Compound	Case	Functional	d(Si–Ge) at the TS (bond formed) [angstrom]	d(Si–H) at the TS (bond formed) [angstrom]	Transition-state interatomic distance of the Si–Si bond broken in the reaction [angstrom]	TS bond length of the Ge–H bond that is cleaved [angstrom]	Lower bound on ν_imag at the transition state [cm^-1]
Ge(001)-(2×1)-H surface	reaction Si2H6(g) + H* → SiH3* + SiH4(g) (exchange with a surface group; the two bonds swap partners) at a surface Ge atom, 2.56 nm² surface cell	r2SCAN+rVV10	3.02	1.76	2.72	2.27	776